Computed values

crystal, space group, theory, remark, ω_max(Γ) [cm^-1]
Fe5Ni, Cmmm, PET-OMat-S (machine-learned potential), without LO-TO splitting, 293